3C-silicon carbide, point defect Cd_{C}, charge +4, no free-carrier scattering, 1e20 defects/cm³ by r2SCAN + T-matrix and Boltzmann transport (remark: this method missed its lab check on dopants that give free carriers) -> mean rate of pure mass-difference scattering of phonons by defects at 2 THz 1.1 ns⁻¹, mean rate of pure mass-difference scattering of phonons by defects at 3 THz 8.6 ns⁻¹, mean rate of pure mass-difference scattering of phonons by defects at 4 THz 62 ns⁻¹, mean rate of pure mass-difference scattering of phonons by defects at 6 THz 330 ns⁻¹, mean rate of pure mass-difference scattering of phonons by defects at 8 THz 86 ns⁻¹, mean rate of pure mass-difference scattering of phonons by defects at 12 THz 72 ns⁻¹